Within DFT-PBEsol, the step along [001] on the (110) surface of Ta (Im-3m) (unreconstructed, one layer high, from the vicinal (210) surface with terraces 7.0 Å wide) is found to have a lowering of the step energy by relaxation (per period) of 243 meV, a number of missing neighbours per period (within 3.41 Å, beyond the terraces') of 2, a step period of 3.28 Å and a step height of 2.32 Å.
The [0001] step on the (10-10) surface of elemental ruthenium (No. 194) ((3-1-20) vicinal slab, no reconstruction, step height 1 layer, terrace width 6.7 Å, short first interlayer spacing on the terrace, second-lowest-energy step-edge termination (PBEsol), minimum coordination number 5 at Ru) was studied in DFT-PBEsol, where its lowering of the step energy by relaxation (per period) equals 322 meV, its number of missing neighbours per period (within 3.15 Å, beyond the terraces') equals 5, its step period equals 4.24 Å and its step height equals 2.33 Å.
Within DFT-PBEsol, the close-packed step with a triangular microfacet (type B) between (111) terraces of nickel disilicide (fluorite structure, unreconstructed, terrace ending in a whole Si-Ni-Si layer, one layer high, from the vicinal (110) surface with terraces 4.4 Å wide, second lowest-energy edge termination in PBEsol at midway chemical potentials, whose least coordinated atom is Ni with 4 neighbours, with 1 fewer Si atom per period than the crystal and its terraces would have) is found to have a lowering of the step energy by relaxation (per period) of 186 meV, a number of missing neighbours per period (within 2.80 Å, beyond the terraces') of 5.33, a step period of 3.81 Å and a step height of 3.11 Å.
The [1-10] step on the (110) surface of ruthenium monoaluminide (No. 221) (unreconstructed single-layer step, vicinal (3 3 -1) surface, terrace width 8.9 Å, most stable edge termination in PBEsol at mid-range chemical potentials, lowest-coordinated atom 7-fold Al, excess of 0.5 Al atoms per period relative to bulk plus terraces) was studied in DFT-PBEsol, where its lowering of the step energy by relaxation (per period) equals 93 meV, its number of missing neighbours per period (within 3.09 Å, beyond the terraces') equals 4, its step period equals 4.21 Å and its step height equals 2.11 Å.
A step running parallel to [011] on Al-terminated (100) terraces of nickel monoaluminide (No. 221) (unreconstructed, one layer high, from the vicinal (6 -1 1) surface with terraces 12.2 Å wide, second lowest-energy edge termination in PBEsol at midway chemical potentials, whose least coordinated atom is Al with 6 neighbours, stoichiometric) was studied in DFT-PBEsol, where its lowering of the step energy by relaxation (per period) equals 163 meV, its number of missing neighbours per period (within 2.98 Å, beyond the terraces') equals 6, its step period equals 4.05 Å and its step height equals 2.86 Å.
The close-packed ledge of type A, with a fourfold microfacet, on (111)-oriented surfaces of cobalt disilicide (structure: fluorite (C1), reconstruction: none, terrace termination: full Si-Co-Si layer, step height: one layer, vicinal surface: (335), terrace width: 11.9 Å, edge termination: third lowest in PBEsol energy at mid-range μ, least coordinated atom: Co (CN 4), Si deficiency relative to bulk and terraces: 1 per period) was studied in DFT-PBEsol, where its lowering of the step energy by relaxation (per period) equals 142 meV, its number of missing neighbours per period (within 2.76 Å, beyond the terraces') equals 2.67, its step period equals 3.76 Å and its step height equals 3.07 Å.
The step along [001] on the (110) surface of WSi2 (C11b structure, unreconstructed, one layer high, from the vicinal (530) surface with terraces 9.1 Å wide) was studied in DFT-PBEsol, where its lowering of the step energy by relaxation (per period) equals 162 meV, its number of missing neighbours per period (within 3.13 Å, beyond the terraces') equals 6, its step period equals 7.82 Å and its step height equals 2.27 Å.
Within DFT-PBEsol, the close-packed step with a triangular microfacet (type B) between (111) terraces of scandium trialuminide (L12 structure, unreconstructed, one layer high, from the vicinal (332) surface with terraces 13.3 Å wide, second lowest-energy edge termination in PBEsol at midway chemical potentials, whose least coordinated atom is Sc with 7 neighbours, with 0.33 more Sc atoms per period than the crystal and its terraces would have) is found to have a lowering of the step energy by relaxation (per period) of 9 meV, a number of missing neighbours per period (within 3.46 Å, beyond the terraces') of 4, a step period of 5.76 Å and a step height of 2.35 Å.